DFT results

| Crystal | System | Theory | Remark | Length of the newly formed H-Al bond in the product [Å] |
|---|---|---|---|---|
| amorphous Al2O3 with 7.2 F/nm² | ligand transfer F* + SiHCl(CH3)2 → H* + SiFCl(CH3)2, which hands H to a top Al atom (originally bonded to 2 O and 2 F), 1.11 nm^2 surface supercell | r²SCAN+rVV10 | one patch of a glass that a learned potential made; the surface is metastable, as it has a lower form | 1.56 |